Zr₆BeCl₁₂ (R3̄) / HSE06 hybrid DFT / calculated VBM–CBM gap 1.71 eV
Pt₃CaO₆ (Cmmm) / HSE06 hybrid DFT / calculated VBM–CBM gap 1.11 eV
NiAs2S4 (P21/c) / HSE06+D3 / calculated VBM–CBM gap 1.63 eV
InDyI₃Cl (P2₁/c) / r²SCAN+rVV10 (remark: 4f levels left out) / calculated VBM–CBM gap 2.94 eV